Computed values

r2SCAN+rVV10 run on previously adsorbate-free noncrystalline InGaZnO₄ surface carrying 12.0 hydrogen adatoms per square nanometer, 1.16 nm² slab cell (remark: a rebuilt layer, which a real surface needn't reach; from a provisional projection; one patch of a glass that a learned potential made) finished: mean ICOHP of the intact back bonds to Ga, Zn before the modification (lifted surface O bonded to 1 H of the added atoms) = -4.33 eV, mean ICOHP of the intact back bonds to Ga, Zn after the modification (lifted surface O bonded to 1 H of the added atoms) = -3.50 eV